Calculated properties

When PdNi2Ga (P4/mmm) is calculated with LAK (remark: doubtful: it includes the strain energy of another functional's geometry), the formation energy is -0.2 eV/atom.

We ran HSE12s+SOC on SnHg3ZnS5 (R3m) and found that its volume is 26 Å³/atom.

When α-BaZrP2O8 (C2/m) is calculated with rMS-RPBEl, the volume is 16 Å³/atom.

When Ruddlesden-Popper Ba2SnO4 (I4/mmm) (+3% uniaxial strain along [100]) is calculated with PBEsol+D3(BJ), the theoretical smallest direct gap is 2.976 eV.

We ran r2SCAN on LaAgCdSb2 (P3m1) (+1.5% shear strain between [11-20] and [1-100]) and found that its lowest optical phonon at the zone centre (negative if imaginary) is 42.31 cm⁻¹.

We ran PET-MAD-S 1.6+D3(BJ) (machine-learned potential) on ZnSnPAs (I212121) and found that its formation energy is -0.3 eV/atom.

When chalcopyrite ZnGeAs2 (I-42d) is calculated with r2SCAN, the lowest optical phonon at the zone centre (negative if imaginary) is 74.78 cm⁻¹.

When Ag2SiS3 (Cc) (under uniaxial strain of -3% in the [010] direction, other dimensions fixed) is calculated with HISS, the theoretical band gap is 3.2 eV.